Calculated properties

Bi2Mo3O10(TeO3)2 (C2/c)
functional: DFT (r2SCAN)
elastic tensor component C<sub>44</sub>: 38.1 GPa
elastic tensor component C<sub>55</sub>: 33.4 GPa
elastic tensor component C<sub>66</sub>: 34.7 GPa
elastic tensor component C<sub>15</sub>: 3.6 GPa
elastic tensor component C<sub>25</sub>: 11.3 GPa
elastic tensor component C<sub>35</sub>: 7.3 GPa

SrCaMnO<sub>4</sub> (strontium calcium manganese oxide) (#107)
functional: r²SCAN+U
hole effective mass m<sub>h</sub>* in the (001) plane: 2.8 m_0
hole effective mass along c: 1.1 m_0

Zr-Mn-Rh compound Zr<sub>3</sub>MnRh<sub>2</sub> (#123)
functional: DFT (r2SCAN)
calculated E<sub>gap</sub>: 0.00 eV

C<sub>14</sub>H<sub>13</sub>N<sub>3</sub>O<sub>6</sub> (#4)
functional: r²SCAN+rVV10
⟨q<sub>Bader</sub>⟩(C): 0.18 e
⟨q<sub>Bader</sub>⟩(H): 0.19 e
⟨q<sub>Bader</sub>⟩(O): -0.74 e
⟨q<sub>Bader</sub>⟩(N): -0.15 e

Cu<sub>2</sub>FeV<sub>3</sub>P<sub>6</sub>O<sub>24</sub> (#1)
functional: r²SCAN+U
nearest-neighbour P–O distance: 1.50 Å
nearest-neighbour V–O distance: 1.84 Å
nearest-neighbour Fe–O distance: 1.92 Å
nearest-neighbour Cu–O distance: 2.08 Å

Sr-Tl compound Sr<sub>3</sub>Tl<sub>5</sub> (#63)
functional: DFT (r2SCAN)
real part of the dielectric function at 633 nm: -12
imaginary part of the relative permittivity at 633 nm: 14

Li2SnVBr6 (R3)
functional: r²SCAN+U+rVV10
ΔE to next VB (same spin): 0.02 eV

Ba-Ag-Sn compound Ba<sub>2</sub>AgSn<sub>7</sub> (#115)
functional: DFT (r2SCAN)
volume per atom: 31.4 Å3/atom

TiPtZn2 (P21/m)
functional: DFT (r2SCAN)
plasma frequency: 3.59 eV
root mean square (RMS) electron velocity on the Fermi surface: 4.33 ×10⁵ m/s
product of electrical resistivity ρ and carrier mean free path λ: 18.2 ×10⁻¹⁶ Ω m²
minimum plasma frequency: 3.00 eV
ħω_p (max): 4.12 eV
figure of merit ρλ along the optimal transport axis: 15.1 ×10⁻¹⁶ Ω m²

Pa-Cu-Sn compound PaCu<sub>2</sub>Sn (#194)
functional: DFT (r2SCAN)
plasma frequency: 1.67 eV
root mean square (RMS) electron velocity on the Fermi surface: 2.15 ×10⁵ m/s
product of electrical resistivity ρ and carrier mean free path λ: 50.0 ×10⁻¹⁶ Ω m²
minimum plasma frequency: 1.05 eV
ħω_p (max): 1.90 eV
figure of merit ρλ along the optimal transport axis: 40.7 ×10⁻¹⁶ Ω m²

CsAuSe<sub>3</sub> (cesium gold selenide) (#15)
functional: r²SCAN+rVV10
elastic tensor component C<sub>11</sub>: 40.3 GPa
elastic tensor component C<sub>12</sub>: 8.9 GPa
elastic tensor component C<sub>13</sub>: 19.9 GPa
elastic tensor component C<sub>22</sub>: 27.3 GPa
elastic tensor component C<sub>23</sub>: 12.5 GPa
elastic tensor component C<sub>33</sub>: 26.2 GPa

LiMn<sub>3</sub>Br<sub>8</sub> (lithium manganese bromide) (#166)
functional: r²SCAN+U+rVV10
Mn 3d electron count per atom (filled states): 5.2
manganese 3d band centre (filled states only, Fermi level at zero): -3.57 eV
Br 4p electron count per atom (filled states): 5.5
bromine 4p band centre (filled states only, Fermi level at zero): -2.23 eV